When Fm-3m Au(100) on Pa-3 RuTe2(100) is calculated with r²SCAN+rVV10 (remark: this method failed a lab check: work of separation), the work of separation is 1.36 J/m².
When a Fm-3m sodium fluoride (100)/F-43m cadmium telluride (110) junction, fit 2 is calculated with r²SCAN+rVV10, the work of separation is 0.157 J/m², the shortest distance across is 2.37 Å and the interface dipole is -1.39 eV.
When a Fm-3m titanium nitride (100)/P63/mmc Ta2GaC(0001) junction is calculated with r²SCAN+rVV10, the work of separation is 2.96 J/m², the shortest distance across is 2.15 Å and the contact potential is -2.18 eV.
We ran r²SCAN+rVV10 on bilayer CaCl2(H2O)2 and found that its work of separation is 0.338 J/m², its shear stiffness is 18.3 GPa/nm and its gap between the layers' outermost nuclei is 0.890 Å.
When an Im-3m lithium(110)/Pm-3m BaMoO3(110) junction is calculated with r²SCAN+rVV10, the work of separation is 1.65 J/m², the shortest distance across is 1.82 Å and the contact potential is -0.185 eV.
When a Fm-3m scandium dodecaboride (111)/Pm-3m YbHg(111) junction is calculated with r²SCAN+rVV10, the work of separation is 3.41 J/m², the shortest distance across is 2.41 Å and the contact potential is 3.22 eV.
When a Pnnm ruthenium diantimonide (101)/Fm-3m magnesium oxide (100) junction is calculated with r²SCAN+rVV10, the work of separation is 0.643 J/m², the shortest distance across is 2.46 Å and the interface dipole is 1.67 eV.
We ran r²SCAN+rVV10 on Fm-3m Al(100) on Im-3m Li(100) and found that its work of separation is 1.77 J/m², its shortest distance across is 2.76 Å and its contact potential is 1.31 eV.
We ran r²SCAN+rVV10 on a Pm-3m PrCd(110)/Fm-3m PtIn2(110) junction and found that its work of separation is 2.07 J/m², its shortest distance across is 2.76 Å and its contact potential is -1.02 eV.
When an I-42m copper tungsten sulfide (001)/P-31m calcium metaantimonate (10-12) junction is calculated with r²SCAN+rVV10, the work of separation is 0.321 J/m², the shortest distance across is 2.90 Å and the interface dipole is -0.722 eV.
When Pnma PdGe(011) on Pbam Y4C5(100) is calculated with r²SCAN+rVV10, the work of separation is 1.99 J/m², the shortest distance across is 2.08 Å and the contact potential is 1.18 eV.
We ran r²SCAN+rVV10 on a P42/mnm germanium dioxide (110)/I-42d cadmium tin phosphide (100) junction, fit 3 and found that its work of separation is 0.896 J/m², its shortest distance across is 1.60 Å and its interface dipole is 1.63 eV.
We ran r²SCAN+rVV10 on a P63/mmc erbium(0001)/R-3m Bi2Te2Se(0001) junction (remark: this method failed a lab check: work of separation) and found that its work of separation is 1.84 J/m².
When I4/mmm Ba4As2O(101) on R-3c InF3(0001) is calculated with r²SCAN+rVV10, the work of separation is 1.66 J/m², the shortest distance across is 2.45 Å and the interface dipole is -2.41 eV.
We ran r²SCAN+rVV10 on P63/mmc Be(0001) on P42/mnm SnO2(100) (remark: this method failed a lab check: work of separation) and found that its work of separation is 2.70 J/m².
We ran r²SCAN+rVV10 on a Fm-3m cesium fluoride (100)/Pm-3m barium stannate (110) junction, fit 4 and found that its work of separation is 0.439 J/m², its shortest distance across is 2.54 Å and its interface dipole is -1.70 eV.